Formula	Symmetry	System	Method	Remark	Result
gaseous BiCl	-	name: bismuth monochloride	CCSD(T)//ωB97X-D3(BJ)	not checked against measurements	IE_v 8.17 eV; adiabatic ionization energy 8.18 eV; vertical electron affinity 1.43 eV; adiabatic EA 1.65 eV; anion VDE 1.64 eV
amorphous HfSiO4	-	reaction Hf-O + HCl → Hf-Cl + H-O of one molecule with one Hf-O bond, at one 2.24 Å bond picked as typical, with the attacked Hf bonded to 6 O, and the leaving O to 1 Si and 2 Hf at angles of 104° and 127° to the bond	PBE0-D3(BJ) on r²SCAN+rVV10 geometries	a learned potential made the glass; the molecule splits at another bond first; the attacked bond doesn't fully break	calculated Γ-point electronic gap of the cell in the reaction's final state 6.69 eV
H_O in a-InGaZnO4 (cooling rate 3 K/ps)	-	site mean	HSE06 + transition-state theory with r²SCAN prefactors	a learned potential made the glass; not checked against measurements; in r2SCAN it would probably ionise first at some sites	base-10 logarithm of the transition-state-theory rate (per second) of the lowest-barrier H hop between metal neighbors, q = +1, 100 °C -9.7; base-10 logarithm of the transition-state-theory rate (per second) of the lowest-barrier H hop between metal neighbors, q = +1, 250 °C -3.0; base-10 logarithm of the transition-state-theory rate (per second) of the lowest-barrier H hop between metal neighbors, q = +1, 400 °C 0.7
aqueous cleavage of the Si-O bond of Si(OSi(OH)3)F2-OSi(OH)3 (a cluster model of SiO2) by water	-	microsolvated by 3 additional waters, in pure water, associative channel, not the lowest located	PBE0-D3(BJ)/SMD//B3LYP-D4	this method missed its lab check	ΔG‡(25 °C, largest rise from reactants or any earlier minimum) 44.1 kJ mol⁻¹
gaseous Fe(CO)	-	name: carbonyliron	ωB97X-D3(BJ)	a ground state's spin is unsure; the neutral has a lower form	Fe partial atomic charge (Hirshfeld) 0.07 e; CO ligand charge (Hirshfeld) -0.07 e; Hirshfeld atomic spin population of iron 4.14; Hirshfeld spin population on the carbonyl ligand -0.14
gaseous tetraethylgermane (GeEt4)	-	C atom (bonded to 2 H, C and Ge; one of 4 alike), one molecule in free space	r²SCAN on r²SCAN+rVV10 geometries	-	ground-state Bader charge of C -0.35 e; Bader atomic charge q(C) in the core-hole final state, hole charge counted -1.17 e
AlN(0001), with NH2 on three in four of the top Al atoms and NH3 on the rest, after replacing 9.0 NH2 per nm² by Br	-	1.00 nm² cell	HSE06//r²SCAN+rVV10	a rebuilt layer, which a real surface needn't reach; the polar slab has an unscreened field	valence band edge of the top half of the slab, referenced to the vacuum level -8.02 eV; LUMO level of the upper half of the slab relative to vacuum -3.11 eV
Si	-	In_Si–O_i pair, charge 0, spin 1/2, about Cs symmetry, nucleus: Si with 4 Si at 2.35 to 2.36 Å, 5.82 Å from the atom with the most spin	DD-PBE0 on HSE06 geometries	the isotropic part lacks core polarization	isotropic part of the ²⁹Si hyperfine tensor -15.5 MHz; axial spin-dipolar term b of the ²⁹Si A-tensor (A∥ = a_iso + 2b) -5.09 MHz
H loss from cyclo[C(CH2CH3)CH2CH2CH2CH]* to the surface, giving cyclo[C(CH2CH3)CH2CH2CHCH]* + H*, on Ni/Si-terminated NiSi(111)	-	-	rev-vdW-DF2	this method missed its lab check	reaction barrier measured from the adsorbed reactant 1.23 eV; transition-state level on the energy profile, with the gas-phase reactant as zero -0.42 eV
one additional H atom incorporated in an amorphous TiN matrix	-	average over simulation cells, lowest-energy site half occupied, in equilibrium with H2 treated as an ideal gas	PBEsol on rescaled r²SCAN geometries	not checked against measurements; a learned potential made the glass	log10 of the gas pressure in bar at 25 °C -17.3; log10 of the gas pressure in bar at 100 °C -12.4; log10 of the gas pressure in bar at 400 °C -3.7
bare α-quartz SiO2(0001), closed by siloxane bridges	-	etch step (*O)4Si + HF(g) → (*O)3SiF + *OH (HF breaking the Si-O back bond), surface unit cell of 1.44 nm²	RPBE//r²SCAN+rVV10	not checked against measurements	binding energy of the reactant on the surface before reaction (negative if bound) -0.04 eV; reaction energy from the separated reactants to the product 1.61 eV
SiMe3F adsorbed on bare Mo(110)	-	coverage 0.89 per nm², reacted: split into SiC2H6F (on Mo) and CH3 (on Mo), 1 Si-C bond opened	r²SCAN+rVV10	this method missed its lab check; other products may be lower	ΔE_ads, reactive, from the gas phase (exothermic < 0) -1.47 eV
one Hf atom on a free-standing 1H-MoS2 monolayer with a top-bottom S vacancy pair at the closest possible separation	-	in its adsorbed configuration	r²SCAN+rVV10	this method missed its lab check	magnitude of z relative to the sheet midplane 1.91 Å
Al	Fm-3m	interstitial H	RPBE	not checked against measurements	defect formation energy relative to the lowest-energy H site 0.00 eV
amorphous Si3N4 with 4.3 NH2 and 4.3 NH per nm², carrying the product of N-H* + WCl5 → N-WCl4* + HCl	-	H2 adsorbed, 1.16 nm² cell, gas at 10 Pa	transition-state theory on rev-vdW-DF2//r²SCAN+rVV10	not checked against measurements; one patch of a glass that a learned potential made; the slab has a lower form	log10(equilibrium coverage) of the molecularly adsorbed species at 250 °C, as a fraction of sites and with reactions neglected -8.4
surface reaction CHC_ads → CH_ads + C_ads at the Si-terminated (10-12) surface of TaSi2	-	-	RPBE//rev-vdW-DF2	-	reaction barrier measured from the adsorbed reactant 1.18 eV